Formula, Space group, System, Theory, Remark, net magnetic moment μ [μB/atom], measured
terbium manganese antimonide (TbMnSb2), P4/nmm, +1.2% biaxial strain in the (001) plane, HSE, -, 1.62, -
Eu2STe, Pmc21, -, GGA-PBEsol, -, 3.50, -
MnTeO3, P21/c, -, MS2, not the ground state, 1.00, -
vanadium bromide (VBr3), C2/m, spins ferromagnetic, r²SCAN, -, 0.50, -
intermetallic Rh6FeIr, P-3m1, -, r²SCAN, -, 0.65, -
barium iron lead oxide (Ba2FePbO6), P4/mmm, -, mBEEF, -, 0.38, -
iron silicide (Fe5Si), Cmmm, -, GGA-PBEsol, -, 1.46, -
intermetallic Mn5In2Al, I4/mmm, -, rVV10, -, 1.27, -
molybdenum gold telluride (MoAu3Te4), P-43m, on the lattice of MoCu3Te4, GGA-PBEsol, -, 0.12, -
C4H16Cl4FeN2, P2_1/c, -, DFT-LDA, -, 0.15, -
HfVCoSi2, I-4m2, on the lattice of HfZrCoSi2, DFT-LDA, -, 0.50, -
intermetallic WMn4, I4/m, -, GGA-PBEsol, -, 0.85, -
SbFeO3, Pnma, -, HSE, not the ground state, 1.00, -
Co3Ge2, R-3m, -, r²SCAN, -, 0.33, -
intermetallic IrCo6Pt5, Cmmm, -, HSE, -, 1.27, -
intermetallic HfMn3Mg8, P3m1, -, GGA-PBEsol, -, 0.81, -
Ni2KIO6, R3, -, PBE0, not the ground state, 0.40, -
copper chromium tin selenide (Cu2CrSnSe4), I-42m, -, r²SCAN, -, 0.50, -
barium osmium phosphide (Ba2OsP2), I4/mmm, at 1 GPa, TM, -, 0.05, -
Mn2CuIn, F-43m, -, PBEsol+SOC, -, 0.07, -
intermetallic Fe5Ir, Cmmm, -, vdW-DF, -, 2.17, -
cesium iridium sulfide (Cs4IrS4), C2/m, +1.5% uniaxial strain along [100], revPBE0, not the ground state, 0.33, -
hafnium vanadium tin sulfide (HfV2SnS8), P2/m, on the lattice of TiV2SnS8, optB86b-vdW, -, 0.15, -
Sc2MnCuSn4, Amm2, -, GGA-PBEsol, -, 0.27, -
intermetallic TiNb2Pb, P4_2/mmc, -, LDA (VWN), -, 0.00, -
zirconium vanadium telluride (ZrV2Te4), Cm, -, HSE, -, 0.00, -
intermetallic CrCo4Ga3, P4/mmm, at 16 GPa, r²SCAN, -, 0.49, "CoCr0.25Ga0.75 (alloy) at ambient pressure: saturation moment per atom = 0.35 μB (0 K, quenched, bulk magnetic measurements)"
Ti2Co, I4/mmm, +2.4% uniaxial strain along [110], r²SCAN, -, 0.18, -
chromium silver sulfide (Cr2AgS4), Fd-3m, spins parallel, GGA-PBEsol, -, 0.72, -
magnesium gold cobalt carbide (MgAu2CoC), P4/mmm, -, DFT-LDA, -, 0.00, -
trirutile VTa2O6, -, +2% biaxial strain in the (100) plane, r²SCANh, not the ground state, 0.33, -
intermetallic DyPtPb, F-43m, on the lattice of DyAuPb, PBEsol+SOC, -, 1.61, -